First-principles data

compound; space group; case; theory; remark; shortest vacancy–Zn distance [angstrom]; vacancy–In distance (2 nearest In atoms) [angstrom]; separation between the vacant lattice site and its 3rd nearest indium atom [angstrom]
ZnInGaO4; R3m; vacancy on O's site, ordered model, (1 Zn + 3 In)-coordinated O site, charge +2; PBEsol; "its small supercell probably lowers the symmetry; a lower structure may have been missed; this charge state may not be the stable one"; 2.29; 2.40; 2.42